First-principles data

Q: What does PET-OMAD-S (machine-learned potential) give for a neutral vacancy on the In sublattice in TaNbIn [I4mm, #107] (27-atom host supercell, chemical potentials taken from the elemental phases)?
A: The formation energy is 3.02 eV.